Compound, Space group, System, Theory, Remark, Result
hexagonal YAgAl, "P-62m, hexagonal", "(10-10)-oriented surface, thickness t = 12.4 Å", WC, -, density of electronic states g(E) within roughly 0.2 eV on either side of the Fermi level 0.719 states/eV per atom
Au3Sn4, C2/m, "(100) surface, 7.5 Å film", r2SCAN, -, density of electronic states g(E) within roughly 0.2 eV on either side of the Fermi level 0.461 states/eV per atom
hexagonal LaZnSi, "P6_3/mmc, hexagonal", -, r2SCAN, -, density of electronic states g(E) within roughly 0.2 eV on either side of the Fermi level 0.633 states/eV per atom
trigonal BaSr, "P-3m1, trigonal", "(10-10)-oriented surface, thickness t = 14.7 Å", r2SCAN+SOC, -, density of electronic states g(E) within roughly 0.2 eV on either side of the Fermi level 1.707 states/eV per atom
hexagonal Zr2N2Te, "P6_3/mmc, hexagonal", -, PBEsol, -, density of electronic states g(E) within roughly 0.2 eV on either side of the Fermi level 0.123 states/eV per atom; VRH shear modulus G 65.31 GPa; Hill Young's modulus EH 169.9 GPa; C11 235.7 GPa; C12 133.7 GPa; C13 84.95 GPa
hexagonal CaPtGa, "P-6m2, hexagonal", "(11-20)-oriented surface, thickness t = 6.4 Å", r2SCAN+SOC, -, density of electronic states g(E) within roughly 0.2 eV on either side of the Fermi level 0.572 states/eV per atom
tetragonal Sc3Rh2Al, "P4/mmm, tetragonal", "(101)-oriented surface, thickness t = 12.3 Å", rev-vdW-DF2, doubtful, density of electronic states g(E) within roughly 0.2 eV on either side of the Fermi level 0.653 states/eV per atom
orthorhombic ZrPd2Cu, "Pmmn, orthorhombic", "(100)-oriented surface, thickness t = 9.1 Å", HISS+SOC, -, density of electronic states g(E) within roughly 0.2 eV on either side of the Fermi level 0.424 states/eV per atom
monoclinic Pd4CuSn, "C2/m, monoclinic", "(010)-oriented surface, thickness t = 12.9 Å", SOGGA, doubtful, density of electronic states g(E) within roughly 0.2 eV on either side of the Fermi level 0.434 states/eV per atom
monoclinic Sc3SiSe2, "C2/c, monoclinic", "(010)-oriented surface, thickness t = 11.4 Å", HSE06, -, density of electronic states g(E) within roughly 0.2 eV on either side of the Fermi level 0.441 states/eV per atom
tetragonal Zr2AgAl, "I4/mmm, tetragonal", -, vdW-DF2, -, density of electronic states g(E) within roughly 0.2 eV on either side of the Fermi level 0.892 states/eV per atom; Fermi velocity averaged over the Fermi surface 3.885 10⁵ m/s
monoclinic Ir2NiGe4, "C2/m, monoclinic", -, HSE06, -, density of electronic states g(E) within roughly 0.2 eV on either side of the Fermi level 0.242 states/eV per atom
monoclinic Pd8AgTe2, "C2/m, monoclinic", "(110)-oriented surface, thickness t = 7.8 Å", LDA, -, density of electronic states g(E) within roughly 0.2 eV on either side of the Fermi level 0.636 states/eV per atom
tetragonal Sr4Zn, "I4/m, tetragonal", "(001)-oriented surface, thickness t = 8.0 Å", vdW-DF3-opt1, -, density of electronic states g(E) within roughly 0.2 eV on either side of the Fermi level 1.385 states/eV per atom
tetragonal TiFe3Al2, "P4/mmm, tetragonal", "(110)-oriented surface, thickness t = 12.2 Å", r2SCAN, doubtful, density of electronic states g(E) within roughly 0.2 eV on either side of the Fermi level 0.692 states/eV per atom; spin polarization near EF -31.23 %; largest atomic spin magnetic moment 2.372 Bohr magnetons
BaGa5, -, "(10-10)-oriented film, with a thickness of about 8 Å", r2SCAN, doubtful, density of electronic states g(E) within roughly 0.2 eV on either side of the Fermi level 0.271 states/eV per atom
Cr2Al3, P4132, "(110) surface, 9.1 Å film", HSE06, -, density of electronic states g(E) within roughly 0.2 eV on either side of the Fermi level 0.428 states/eV per atom
Fe2Pd6Ag, -, "(001) film, about 8 Å thick (on the ordered crystal's own axes)", rev-vdW-DF2, -, density of electronic states g(E) within roughly 0.2 eV on either side of the Fermi level 0.778 states/eV per atom; spin polarization near EF -61.30 %; largest atomic spin magnetic moment 3.317 Bohr magnetons
cubic PtGe2 (platinum digermanide), "Fm-3m, cubic", -, r2SCAN+SOC, -, density of electronic states g(E) within roughly 0.2 eV on either side of the Fermi level 0.361 states/eV per atom; Fermi velocity averaged over the Fermi surface 7.254 10⁵ m/s
tetragonal Hf2PdCu, "P4/mmm, tetragonal", "(110)-oriented surface, thickness t = 6.9 Å", PBEsol, -, density of electronic states g(E) within roughly 0.2 eV on either side of the Fermi level 1.335 states/eV per atom
hexagonal Nb4InC2Bi, "P-6m2, hexagonal", "(11-20)-oriented surface, thickness t = 4.9 Å", PBEsol, -, density of electronic states g(E) within roughly 0.2 eV on either side of the Fermi level 0.653 states/eV per atom
tetragonal Ti3W2Zn, "P4/mmm, tetragonal", "(110)-oriented surface, thickness t = 6.7 Å", HSEsol, -, density of electronic states g(E) within roughly 0.2 eV on either side of the Fermi level 0.808 states/eV per atom
Sc3CoIn2, P4/mmm, "(110) surface, 9.0 Å film", r2SCAN, -, density of electronic states g(E) within roughly 0.2 eV on either side of the Fermi level 0.632 states/eV per atom; spin polarization near EF -16.53 %; largest atomic spin magnetic moment 1.586 Bohr magnetons
hexagonal SrPtZn, "P-6m2, hexagonal", -, LDA, -, density of electronic states g(E) within roughly 0.2 eV on either side of the Fermi level 0.362 states/eV per atom; Fermi velocity averaged over the Fermi surface 7.025 10⁵ m/s